First-principles data

PBE gives Ag5InSn2 (Pmm2) a formation energy of 0.01 eV/atom.